Computed values

hexagonal Cu4 S2 Se1 Te1 (space group P6̄m2) | DFT (r2SCAN) (remark: doubtful: it includes the strain energy of another functional's geometry) | energy of formation -0.05 eV per atom